DFT results

compound & symmetry & functional & average nearest-neighbor distance around B (CN = 2) [Å] & average nearest-neighbor distance around C (CN = 2) [Å] \\
\hline
TaNb3B3C & Cm & r2SCAN & 1.862 & 1.854 \\